{"compound": "the reaction RuCl2(CO)3* → RuCl2(CO)2* + CO* on Ru(0001) precovered with 3.9 Cl per nm²", "system": "1.02 nm² cell", "method": "rev-vdW-DF2", "remark": "this method missed its lab check on clean surfaces' barriers; the saddle has no imaginary mode on a rigid slab; the layer rearranges into a higher form than its reference, and a lower one may exist; any barrier to entering the layer is left out", "transition-state energy referenced to the vapor-phase reactant [eV]": -3.86}
{"compound": "zinc-blende carborundum", "system": "W on the Si site, total spin moment of 0 μB in the +2 charge state and 1 μB in the +1 charge state", "method": "r2SCAN + one-dimensional multiphonon theory with HSE06 coupling", "remark": "other routes probably dominate; such values missed their lab check badly, and real capture can be far faster", "σ_p(T = 300 K) for direct multiphonon capture of a hole at a defect of charge +1 [cm²]": 4.1e-23}
{"compound": "B solute at the bcc W Σ13 (431)[-111] STGB", "system": "interstitial, 3.91 solute atoms/nm²", "method": "PBEsol + Landauer transport", "remark": "the same calculation in r2SCAN missed its lab check on pure metals' clean boundaries; the solute changed the boundary's structure; the functionals differ widely on the added resistance; may not be converged", "excess specific resistance relative to the clean boundary [fΩ m²]": -0.020, "AR [fΩ m²]": 1.29, "mean electron reflectivity [%]": 54.0, "Landauer conductance per unit area [×10¹⁵ S/m²]": 0.4171}
{"compound": "(101)-oriented alpha-cristobalite SiO2 with 4.9 Q3 Si-OH surface sites per nm²", "system": "band of the Zn-C stretch of CH2 bonded to C and Zn (one mode per cell) at the reacting site after the step O-SiMe3* + ZnEt2 → O-ZnEt* + SiMe3Et (earlier: SiMe3(NMe2) binds at O-H and loses NMe2 as HNMe2), A_cell = 1.6 nm²", "method": "GGA-PBEsol", "remark": "the product may have lower forms", "avg. bond length (stretching bonds) [Å]": 1.921}
{"compound": "diffusion of Zn along the fcc Rh Σ5 (310)[001] symmetric tilt GB", "method": "RPBE", "remark": "the same calculation in r2SCAN missed its lab check; may depend on the cell's width", "migration energy of the Zn interstitial or interstitialcy along [1-30] [eV]": 0.69}
{"compound": "lone iron adatom on the bare (-111) facet of monoclinic-phase HfO2", "method": "r2SCAN+rVV10", "remark": "functionals disagree on its spin", "nearest-neighbour distance to O at the saddle point for the most facile hop [Å]": 1.98, "adatom z coordinate at the saddle point of the easiest hop, with the clean surface's topmost atom at z = 0 [Å]": 1.09, "net Bader charge at the saddle point of the lowest-energy hopping path [e]": 0.21, "magnitude of the adatom's Hirshfeld spin moment at the transition state of the lowest-barrier hop [μ_B]": 3.96}
{"compound": "Al", "space_group": "Fm-3m", "system": "W-N pair (W on Al's site and interstitial N), 108-site supercell, 4.29 Å apart, sharing 1 host neighbour, N beside 4 Al", "method": "PBEsol on rescaled r2SCAN geometries", "remark": "not checked against measurements; the interaction reaches far, so further shells and periodic images may matter; may not be converged with the k-mesh", "binding energy of the complex (positive if association is favoured) [eV]": 0.106}
{"compound": "amorphous indium-zinc oxide (5:1 In:Zn)", "system": "In atom (bonded to 5 O; 3.52 Å from the defect) at an O vacancy holding two H (charge +2; as one H on metal and a hydroxyl; the missing O was bonded to 3 In; nearest metals In at 2.0 Å, In at 2.3 Å, In at 2.7 Å, Zn at 2.8 Å and In at 3.5 Å)", "method": "r²SCAN", "remark": "such values missed their lab check, which had only other elements; a learned potential made the glass", "C_Q(¹¹⁵In) [MHz]": 220, "electric field gradient asymmetry parameter": 0.38}
{"compound": "diamond-cubic Ge", "space_group": "Fd-3m", "system": "Ga on Ge's site next to interstitial H, at the measured lattice, charge 0, Cs but nearly C3v symmetry, atom: the defect's H, with 1 Ge and 1 Ga as neighbours", "method": "r²SCAN", "Ge–H–Ga bond angle [degrees]": 177}
{"compound": "the aqueous cleavage of the Si-Si bond of SiH2F-SiH3 (a cluster model of silicon) by water (helped by H3PO4)", "system": "3 further explicit waters, etchant at 1 mol/L, associative path", "method": "B3LYP-D4/C-PCM", "remark": "this method missed its lab check; the vibrations don't confirm a saddle", "rise in G at 25 °C evaluated between the same two points as the ωB97M-V barrier [kJ/mol]": 117.5}
{"compound": "bare (10-10) face of beta-Si3N4", "system": "Cl atom (in BCl2; bonded to B; one of 2 alike) of reacted BCl3 (split into BCl2 (on N) and Cl (on Si)), surface concentration Γ = 0.76 nm⁻²", "method": "r2SCAN+rVV10", "remark": "other products may be lower", "d(Cl–B) [Å]": 1.75, "Δz above the uppermost heavy atom of the adsorbate-free surface [Å]": 2.5}
{"compound": "hydroxylated α-Al2O3(0001) with a bridging OH density of 15.3 nm⁻²", "system": "band of the Si-O stretch of O bonded to two Al and Si (mixed with the bend of OH bonded to two Al; skeletal bend at Si bonded to three C and O; one mode per cell) at the reacting site before the step O-SiMe3* + AlMe3 → O-AlMe2* + SiMe4 (earlier: SiMe3(NMe2) binds at O-H and loses NMe2 as HNMe2), A_cell = 1.4 nm²", "method": "r2SCAN+rVV10", "remark": "not checked against measurements", "IR intensity per cell from the dynamic dipole normal to the surface [km/mol]": 110}
{"compound": "clean (0001) surface of cobalt", "system": "surface Co atom (bonded to H and 9 Co; level with the adsorbate-free surface's top heavy atom; one of 4 alike) beside the adsorbed product of the step H2 → H* + H* (H2 dissociates at a bond to H), surface concentration Γ = 1.19 nm⁻²", "method": "r2SCAN+rVV10", "remark": "the product may have lower forms", "d(Co–H) [Å]": 1.76, "shortest Co–Co bond length [Å]": 2.40, "Co-Co bond length (max) [Å]": 2.50}
{"compound": "3-atom Co nanocluster on the CH3-capped Si(111) surface, one CH3 per top Si atom", "system": "lowest total energy among the structures sampled, no cluster-surface reaction", "method": "r2SCAN+rVV10", "remark": "this method missed its lab check; may include a change of the surface itself; an atom lies within the surface; the lowest form lies wholly beneath the top layer; the flat form isn't level", "binding energy per atom relative to isolated adatoms (positive = bound) [eV]": 0.37, "dissociation energy for loss of one atom as an isolated adatom [eV]": 0.76, "E_bind per atom, free-atom reference (positive = stable) [eV]": 3.64}
{"compound": "MgO:Cd (rock salt, 1 Cd_Mg in 16 f.u.)", "system": "stress-free, space group Im-3m, pseudocubic axes a ≤ b ≤ c", "method": "GGA-PBEsol", "remark": "not checked against measurements", "length of lattice vector a [Å]": 4.251, "unit-cell edge length b [Å]": 4.251, "c-axis length [Å]": 4.251, "cell volume per formula unit [Å³]": 19.20}
{"compound": "decomposition of Ti(CH3)Cl3* into Ti(CH2)Cl3* and H* over Si-terminated C54 TiSi2(111) with CH3 preadsorbed at 8.8 × 10¹⁴ cm⁻²", "system": "lateral cell area: 1.36 nm²", "method": "harmonic transition-state theory on rev-vdW-DF2", "remark": "this method missed its lab check on clean surfaces' barriers; the surface itself rearranges; the layer rearranges into a higher form than its reference, and a lower one may exist; may include a further rebuilding of the surface; may be too fast, as any rise to the separated fragments isn't counted", "log10 of the reactive sticking coefficient at 300 °C, neglecting site blocking by the layer": -20.2}
{"compound": "amorphous indium-gallium oxide (1:1 In:Ga)", "system": "In atom (neighbours O at 2.04, 2.07 and 2.20 Å; nearest metal Ga at 3.03 Å; 1.58 Å from the defect) with the most spin in its sphere at an O vacancy with one H 3.2 Å away (charge 0; as H on metal; the missing O was bonded to 1 In and 2 Ga; the metals nearest to the vacant site are In at 1.6 Å, Ga at 2.0 Å, Ga at 2.7 Å, Ga at 3.5 Å and In at 3.7 Å)", "method": "LAK on r2SCAN geometries", "remark": "a learned potential made the glass; this form is never the stable one in HSE06", "s-channel spin population in the atom's projector augmented-wave sphere [electrons]": 0.166, "l = 1 projected spin population in the atom's PAW augmentation sphere [electrons]": 0.121, "spin-up minus spin-down d occupation in the atom's PAW sphere [electrons]": -0.009}
{"compound": "diffusion of the pair of substitutional Al and a vacancy on Si sites in bulk tetragonal MoSi2", "method": "r²SCAN", "remark": "this method missed its lab check", "energy barrier for migration [eV]": 0.60}
{"compound": "amorphous gallium-zinc oxide (1:2 Ga:Zn)", "system": "O atom (neighbours Ga at 1.84 Å (which has 4 O), Zn at 1.89 Å (4 O), Ga at 1.90 Å (4 O); 2.04 Å from the defect) at an O vacancy (charge +2; the missing O was bonded to 1 Ga and 2 Zn; nearest metals Zn at 1.9 Å, Ga at 2.2 Å, Zn at 2.6 Å, Ga at 3.2 Å and Ga at 3.9 Å)", "method": "r2SCAN with half a core hole", "remark": "such values missed their lab check; a learned potential made the glass; includes a lasting rearrangement of the glass", "ΔE_onset (O K-edge XAS, relative to the same atom without the defect) [eV]": 0.79, "shift of the intensity-weighted mean energy of the O K-edge absorption vs. the same atom with the defect absent [eV]": 0.10}
{"compound": "Al(CH3CH(CH2)CH3)2Cl adsorbed on Al/Ru-terminated RuAl(110)", "method": "rev-vdW-DF2", "ΔZPE_ads [eV]": -0.07, "net QTAIM charge on the adsorbate [e]": 0.11, "ΔΦ (after minus before adsorption) at one adsorbate per 1.77 nm² [eV]": -0.42, "harmonic ν_max of the adsorbate [cm-1]": 3005}
{"compound": "amorphous In-Zn oxide (In:Zn = 1:3)", "system": "O atom (bonded to 1 In and 2 Zn; 1.86 Å from the defect) at an O vacancy holding two H (charge +2; as one H on metal and a hydroxyl; the missing O was bonded to 4 Zn; nearest metals Zn at 1.9 Å, Zn at 1.9 Å, Zn at 2.1 Å, Zn at 3.2 Å and Zn at 3.4 Å)", "method": "HSE06 on r2SCAN geometries", "remark": "such values missed their lab check; a learned potential made the glass", "NQCC C_Q for ¹⁷O [MHz]": 4.46}
{"compound": "Σ5 (310)[001] symmetric tilt grain boundary in fluorite CoSi2 with Ru at the Si site", "system": "solute coverage of 1.12 nm⁻²", "method": "RPBE", "remark": "not checked against measurements; a lower structure may exist", "segregation energy from the same sort of site in bulk CoSi2 (negative if bound) at the most stable site [eV]": -1.20}
{"compound": "(111) face of bare gold", "system": "ordered monolayer of the phosphonic acid C6H6F9O3P (R-PO(OH)2 → RPO3H* + ½ H2, R = 1H,1H,2H,2H-perfluorohexyl)", "method": "rev-vdW-DF2", "remark": "not checked against measurements; without the herringbone reconstruction; a small difference, which magnifies errors", "differential reaction energy per molecule from 2.29 to 2.75 molecules/nm² (negative = favorable) [eV]": -0.7, "differential reaction energy per molecule from 2.75 to 3.43 molecules/nm² (negative = favorable) [eV]": -0.8}
{"compound": "Si30B8O72 model of borosilicate glass with four B for every 15 Si", "system": "one HF molecule, at the minimum-energy site of one simulation cell, centre 2.64 Å from the closest atom of the guest-free glass, closest contact H···O = 1.69 Å", "method": "r2SCAN+rVV10", "remark": "not checked against measurements; the glass is a bond-switching model", "E_sol (vs. free gas, < 0 if bound) [eV]": -0.56, "solution-energy zero-point correction ΔE_ZPE [eV]": 0.07}
{"compound": "amorphous InGaZnO_x (In/Ga/Zn molar ratio 5/1/6)", "system": "O atom (bonded to 2 In and 2 Zn; 2.91 Å from the defect) at interstitial H (charge +1; as a hydroxyl; nearest metals Ga at 2.4 Å, In at 2.6 Å, Zn at 2.9 Å, In at 3.1 Å and In at 3.2 Å)", "method": "r²SCAN", "remark": "not checked against measurements; a learned potential made the glass; without the cell's charged background, about 0.2 eV higher per unit of positive charge; with the core hole its sign may differ", "initial-state oxygen 1s core-electron binding energy minus its mean value in the film without defects [eV]": -0.14, "initial-state O 1s core-level binding energy shift relative to the same atom in the defect-free structure [eV]": -0.17}
{"compound": "amorphous In2O3 (a-In2O3)", "system": "In atom (bonded to 6 O; 2.74 Å from the defect) at two interstitial H from a split H2 (charge 0; as one H on metal and a hydroxyl; the metals nearest to either H are In at 1.7 Å, In at 2.7 Å, In at 2.8 Å, In at 2.9 Å and In at 3.2 Å)", "method": "LAK on r2SCAN geometries", "remark": "such values missed their lab check, which had only other elements; a learned potential made the glass; includes a lasting rearrangement of the glass", "C_Q(¹¹⁵In) [MHz]": 237}
{"compound": "amorphous InGaZnO_x (In/Ga/Zn molar ratio 2/1/2)", "system": "O atom (bonded to 2 In and 2 Zn; 2.63 Å from the defect) at an O vacancy holding two H (charge 0; as two H on metals; the missing O was bonded to 2 In and 1 Zn; nearest metals Zn at 2.0 Å, In at 2.1 Å, Zn at 2.9 Å, In at 3.1 Å and Zn at 3.4 Å)", "method": "LAK on r2SCAN geometries", "remark": "such values missed their lab check; a learned potential made the glass; includes a lasting rearrangement of the glass", "NQCC C_Q for ¹⁷O [MHz]": 1.41}
{"compound": "gas-phase dissociative electron attachment e⁻ + Co(CO)2(NO)(thf) → Co(CO)2(thf)⁻ (as loosely held pieces) + NO", "system": "thf: tetrahydrofuran", "method": "PBE0-D3(BJ)//ωB97X-D3(BJ)", "remark": "not checked against measurements; a ground state's spin is unsure", "thermodynamic threshold energy at 0 K [eV]": 1.49}
{"compound": "free-standing (-111) slab of monoclinic (P21/c) ZrO2 with 6 cation layers", "system": "without passivation, 1 Hf_Zr per 44 Å² cell, dopants in the top cation layer", "method": "one-shot HSE06 on r2SCAN+rVV10 orbitals and geometries", "remark": "the same calculation in r2SCAN+rVV10 missed its lab check", "segregation energy from the film's middle (negative if favorable) [eV per Hf]": 0.054}
{"compound": "post-reaction complex of the ligand exchange In(CH3)3 + SnCl4 → In(CH3)2Cl + Sn(CH3)Cl3 in the gas phase", "system": "spin-zero state", "method": "ωB97X-D3(BJ)", "S − ΣS(free reactants) at 298 K, 1 bar [J/(mol K)]": -164.0, "length of the additional In-Cl bond between the two reactants [Å]": 2.67, "Mayer bond order for the additional inter-reactant In-Cl bond": 0.35, "total Hirshfeld charge of the reactant 1 fragment [e]": 0.24}
{"compound": "BP (F-43m) at 3.12% C occupancy of the P site (1.3×10²¹ C atoms per cm³)", "system": "periodic dopants in charge state q = 0, undoped lattice parameters from r2SCAN, w/o SOC", "method": "HSE06 on r2SCAN geometries", "remark": "this method missed its lab check", "calculated energy gap change of the dopant-free host with an equal number of holes in a homogeneous neutralizing background [eV]": -0.018, "optical effective mass of the undoped host with the same number of holes in a jellium background [m₀]": 0.411, "unscreened plasma energy of the pristine host with as many holes and a uniform compensating background charge [eV]": 2.12}
{"compound": "MgO", "space_group": "Fm-3m", "system": "Rh on Mg's site, net spin 0 μB at charge +1 and 1 μB at charge 0", "method": "HISS", "remark": "from an extrapolated curve; such barriers missed their lab check, and real ones can be far lower", "height of the crossing point above the initial-state minimum in the configuration coordinate diagram, electron capture at q = +1 [eV]": 0.45}